DFT results

| crystal | space group | method | calculated band gap [eV] |
|---|---|---|---|
| BSCl | P-3m1 | HSE06 | 3.5 |